Within WC, HfN4TiV (No. 36) (remark: doubtful: it includes the strain energy of another functional's geometry) is found to have an enthalpy of formation of -1.73 eV atom⁻¹. SrCaSe4 (P4/nbm) was studied in PBEsol, where its enthalpy of formation equals -1.34 eV atom⁻¹. Within AM05, Ir2W3Zr3 (No. 25) (remark: doubtful: it includes the strain energy of another functional's geometry) is found to have an enthalpy of formation of -0.21 eV atom⁻¹. GeSeU (No. 139) was studied in r²SCAN (remark: doubtful), where its enthalpy of formation equals -1.07 eV atom⁻¹. Within HSE06, HfCr4Al3 (P4/mmm) (remark: doubtful: it relaxed to a cell whose proportions differ from the given one's by over 8%) is found to have an enthalpy of formation of -0.04 eV atom⁻¹. Within r²SCAN, AgAu6Ti (No. 12) is found to have an enthalpy of formation of -0.19 eV atom⁻¹. RuBi2O6 (C2/m) was studied in r²SCAN, where its enthalpy of formation equals -1.20 eV atom⁻¹. Within LAK, Be3CdS3Se (No. 38) is found to have an enthalpy of formation of -0.89 eV atom⁻¹. NbTiZn4 (No. 216) was studied in PET-OMat-S (machine-learned potential), where its enthalpy of formation equals -0.15 eV atom⁻¹. Within PET-OMat-S (machine-learned potential), PtPdSb4 (P4/mmm) is found to have an enthalpy of formation of -0.28 eV atom⁻¹. Within PBEsol, Na2I3Br (C2/m) is found to have an enthalpy of formation of -1.02 eV atom⁻¹. Co7Si (No. 225) was studied in PBEsol, where its enthalpy of formation equals -0.13 eV atom⁻¹.